Calculated properties

## cubic Mo₃Si (molybdenum silicide) in Pm3̄n, Co solute, chemical-potential range limited by precipitation of the pure elements or by vacancies forming spontaneously, without other compounds as competing phases
optB86b-vdW on r2SCAN geometries results
remark: not checked against measurements
equilibrium activation energy for diffusion by the interstitial mechanism, relative to its most stable site (Mo-rich limit): 4.82 eV
equilibrium activation energy for diffusion by the interstitial mechanism, relative to its most stable site (Si-rich limit): 4.34 eV

## uncovered (0001) face of ruthenium, band of the skeletal bend at N bonded to two C and two Ru (mixed with the antisymmetric Ru-N stretch of N bonded to two C and two Ru; skeletal bend at Ru bonded to N and 9 Ru; the lower in wavenumber of 2 such; one mode per cell) at the reacting site after the step SiMe3* → SiMe2* + Me* (earlier: SiMe3(NMe2) dissociates at its bond to NMe2), simulation cell of 1.0 nm²
rev-vdW-DF2 results
remark: not checked against measurements; the product may have lower forms
IR intensity per cell with the field normal to the surface: 0.0 km/mol

## amorphous In-Zn mixed oxide with a molar In-to-Zn ratio of 2:1, Zn atom (bonded to 4 O and 1 H; to 4 O without the defect; 1.84 Å from the defect) at an O vacancy holding one H (charge -1; as H on metal; the missing O was bonded to 3 In and 1 Zn; nearest metals In at 1.9 Å, In at 2.1 Å, In at 2.6 Å, Zn at 2.7 Å and In at 2.9 Å)
LAK on r2SCAN geometries results
remark: such values missed their lab check; a learned potential made the glass; it may ionize in a larger cell; metals trap two of the electrons, and in HSE06 such forms are almost never as stable as charge +1
⁶⁷Zn C_Q: 36.2 MHz

## sublimation 1/3 Ni3(hfac)6(s) → NiC10F12H2O4(g), ordered representation of a disordered molecular crystal, in space group P21/c, primitive cell containing 4 formula units
r2SCAN-D4//rev-vdW-DF2 results
remark: the same calculation in rev-vdW-DF2 missed its lab check on differences between like compounds
static energy of sublimation ΔE_sub, phonons and molecular vibrations excluded: 129.7 kJ/mol
Δ_subH at 298 K (approximated by static Δ_subE − 2RT): 124.8 kJ/mol

## wurtzite GaN in P63mc, Li on Ga's site next to Mg on Ga's site, charge -1, C1 but nearly Cs symmetry, local vibrational mode: the 3rd highest of 5, mostly of atoms other than the defect's Li, in a phonon gap
PBEsol at r2SCAN's lattice results
remark: its lab check passed, but had no case like this
ω_harm: 423 cm⁻¹

## fluorinated β-Ga₂O₃ (010) surface with an F coverage of 11.6 nm⁻², reaction Ga(acnac)3* → Ga vacancy + Ga(acnac)3(g) (acnac = 4-iminopent-2-en-2-olate) at a top Ga atom (originally bonded to 3 F and 2 O), cell area 1.37 nm²
ωB97M-V//r2SCAN+rVV10 results
remark: not checked against measurements; a state may be metastable; the surface is metastable, as it has a lower form
desorption energy of the etching product: 6.29 eV

## bare Co(0001), surface Co atom (bonded to 9 Co, and to Cl and Ta of the adsorbate; 0.1 Å above the adsorbate-free surface's top heavy atom; one of 2 alike) beside intact adsorbed TaCl5, coverage 1.19 per nm²
r2SCAN ΔSCF on r2SCAN+rVV10 geometries results
remark: its lab check passed, but had no case like this; about the mean of a spin-split line
ΔEB(Co 2p3/2) relative to the substrate line: -0.09 eV
initial-state contribution to the Co 2p3/2 core-level shift relative to the substrate peak: -0.15 eV
screening component of the substrate-referenced cobalt 2p3/2 binding-energy shift: 0.06 eV

## 4H-SiC, Ti_Si–Cᵢ complex, 4H polytype, charge -1, spin 1/2, on the quasi-cubic site of Si, about Cs symmetry, nucleus: Ti with 5 C at 1.91 to 2.09 Å, part of the defect, 1.91 Å from the atom with the most spin
PBEsol on HSE06 geometries results
remark: transition-metal guests' couplings missed their lab check; the orbital term is left out, and may be large
⁴⁷Ti anisotropic hyperfine coupling b (A∥ = a + 2b): 2.66 MHz

## cubic intermetallic PtAl₂ in Fm3̄m, C1 (fluorite) structure, hydrostatic pressure held at 8 GPa, pulled along [111] with the remaining stresses relaxed to that hydrostatic state, stress and strain zeroed after pressurization
r2SCAN meta-GGA results
remark: past the first instability in r2SCAN
d(Pt–Al) of the most stretched bond at tensile strain ε = 10%: 2.639 angstrom
d(Pt–Al) of the most stretched bond at tensile strain ε = 12.5%: 2.676 angstrom
d(Pt–Al) of the most stretched bond at tensile strain ε = 15%: 2.721 angstrom
d(Pt–Al) of the most stretched bond at tensile strain ε = 17.5%: 2.771 angstrom
d(Pt–Al) of the most stretched bond at tensile strain ε = 18.8%: 2.795 angstrom
d(Pt–Al) of the most stretched bond at tensile strain ε = 20%: 2.820 angstrom

## gaseous ICl, name: iodine monochloride
G0W0@ωB97X-D3(BJ)//ωB97X-D3(BJ) results
remark: not checked against measurements
binding energy of occupied level 4 counted down from the HOMO, degenerate levels counted once: 21.7 eV
binding energy of occupied level 5 counted down from the HOMO, degenerate levels counted once: 26.3 eV

## oxygen vacancy in amorphous tin–zinc oxide (Sn:Zn atomic ratio 1:2), EF = E_CBM, μ = ½E(O₂)
HSE06 (relaxed in HSE06) results
remark: a learned potential made the glass; not checked against measurements
standard deviation of the defect formation energy across sites (q = +2): 0.86 eV

## a-InGaZnO₄, bare surface, band of the symmetric Zn-O stretch of O bonded to Al and two Zn (one mode per cell) at the reacting site after the step AlMe2* → AlMe* + Me* (earlier: AlMe3 monomer dissociates at its bond to Me), simulation cell of 1.2 nm²
rev-vdW-DF2 results
remark: such values missed their lab check in r2SCAN+rVV10; one small patch, and a learned potential made the glass; the product may have lower forms; less sure, as it couples to atoms that were held
harmonic vibrational wavenumber ν̃: 372 cm⁻¹

## (001)-oriented monoclinic HfO₂ on amorphous SiO₂, O atom (bonded to 2 Hf at 1.90 to 1.94 Å with an angle of 137°; 2.7 Å from the defect's centre; 0.9 Å into the monoclinic HfO2 from the interface) at an O vacancy (charge 0; 3.5 Å into the monoclinic HfO2 from the interface) in a stack
PBEsol ΔSCF on HSE06 geometries results
remark: atoms' shifts narrowly missed their lab check; one small model of the interface
ΔBE (O 1s, same atom, with defect minus without): -0.03 eV
O 1s core-level shift in the initial-state approximation, with respect to the same atom in the absence of the defect: 0.11 eV
screening part of the defect-induced O 1s core-level shift (same atom, with vs. without the defect): -0.14 eV

## amorphous Ga-Zn mixed oxide with a molar Ga-to-Zn ratio of 5:1, O atom (bonded to 3 Ga; 1.92 Å from the defect) at interstitial H (charge -1; as a hydroxyl; nearest metals Ga at 2.5 Å, Ga at 2.5 Å, Ga at 2.5 Å, Zn at 2.6 Å and Ga at 3.2 Å)
r2SCAN meta-GGA results
remark: not checked against measurements; a learned potential made the glass; metals trap two of the electrons; without the cell's charged background, about 0.2 eV higher per unit of positive charge; with the core hole its sign may differ
initial-state O 1s core-level shift (CLS) from the mean O binding energy in the defect-free film: 0.01 eV
initial-state chemical shift of the O 1s XPS binding energy from the same atom's defect-free value: -0.28 eV

## HfNI₃* → HfNI₂* + I* on Hf/N-terminated HfN(100)
optB88-vdW//rev-vdW-DF2 results
remark: the same calculation in rev-vdW-DF2 missed its lab check; the saddle has no imaginary mode on a rigid slab
activation barrier relative to the adsorbed reactant: 0.30 eV

## gaseous NCl3, name: nitrogen trichloride
binary-encounter-Bethe (BEB) theory on G0W0 levels//ωB97X-D3(BJ) results
remark: not checked against measurements
rate coefficient for ionization by electron impact (Maxwell–Boltzmann distribution, k_BT_e = 2 eV): 2e-16 m³/s
rate coefficient for ionization by electron impact (Maxwell–Boltzmann distribution, k_BT_e = 3 eV): 2e-15 m³/s
rate coefficient for ionization by electron impact (Maxwell–Boltzmann distribution, k_BT_e = 5 eV): 1.4e-14 m³/s
rate coefficient for ionization by electron impact (Maxwell–Boltzmann distribution, k_BT_e = 10 eV): 7.9e-14 m³/s

## V_Si with 2 H atoms added, near the interface of HfO₂ on Si(001), in the silicon, 3.1 Å away from interface 1 with HfO₂, top (001) face
HSE06 hybrid DFT results
remark: one site in one model; this method missed its lab check
thermodynamic transition level ε(0/-1) relative to the Si valence band maximum: 1.10 eV

## clean (110) surface of GaP, etch step COF2(g) → COF (on 1 P) + F (on 1 Ga) (COF2 breaking its C-F bond), cell area 1.25 nm²
ωB97M-V//r2SCAN+rVV10 results
remark: not checked against measurements; the adsorbed state is a chemically bound adduct; the path starts from an adduct
adsorption energy before reaction (negative if bound): -0.64 eV

## gas-phase dissociation Hf(NMe2)3(NSi2H6)⁻ → Hf(NMe2)3⁻ + NSi2H6
ωB97M-V//ωB97X-D3(BJ) results
remark: not checked against measurements; the ion is at best metastable
reaction energy for dissociation at 0 K: 4.77 eV

## hexagonal Ti₅Si₃ (titanium silicide) in P6₃/mcm, interstitial S (Sᵢ) diffusion, highest TS for 3D diffusion, S coordination: 2 Si + 5 Ti, off-lattice host Si
r2SCAN meta-GGA results
Bader charge on S: -1.80 e
volume of the S atom's Bader basin: 17.0 Å³

## wurtzite GaN with Li on 8.33% of the cation sites and Ta on 8.33% of the cation sites, stress-free, one quasi-random Ga40Li4Ta4N48 cell, uniform polarization reversal through the layered hexagonal structure
r2SCAN meta-GGA results
remark: the same calculation in r2SCAN+rVV10 missed its lab check; real films switch at far lower fields
intrinsic coercive field from max. dE/dP along the path, forward switching: 27.1 MV/cm
homogeneous-switching coercive field from the path's steepest slope, backward: 26.6 MV/cm

## thermally activated ALD of NiSi on nickel/silicon-terminated NiSi(111) from the diazadiene complex [Ni(iPr-dad)2], followed by SiH₄ and finally H₂, doses: 10 Pa for 2 s then 100 Pa for 10 s then 100 Pa for 10 s, with 5 s purges, iPr-dad: 1,4-diisopropyl-1,4-diazabutadiene
a mean-field microkinetic model on RPBE//rev-vdW-DF2 (worse than guessing on published processes) results
remark: this model missed its lab check; growth from the precursor alone may be false; the model has no sink for the precursor's carbon, so any that stays limits growth; no growth of NiSi; that may be false, as this functional puts deposition too far uphill
net number of Ni atoms deposited per unit area per cycle at 300 °C: 0.00 atoms/nm²
net number of Si atoms deposited per unit area per cycle at 300 °C: 0.044 atoms/nm²

## SnSSe/HfSe₂ heterobilayer (SnSSe on top, ordered S-Sn-Se from the bottom) under interlayer sliding from AbC AcB to AbC BaC stacking, site letters run upward, cations lowercase and anions uppercase, layers constrained to equal in-plane lattice constants
optB86b-vdW results
remark: not checked against measurements
in-plane lattice constant: 3.739 angstrom

## wurtzite AlN in P6₃mc, C_N–Zn_Al complex, charge -1, spin 1/2, about C3v symmetry, nucleus: Al with 3 N at 1.89 to 1.92 Å and 1 C at 1.91 Å, 1.91 Å from the atom with the most spin, mean of 3 alike
DD-PBE0 on HSE06 geometries results
²⁷Al quadrupolar coupling constant: -7.97 MHz
spin density integrated over the atom's Voronoi cell: 0.010 electrons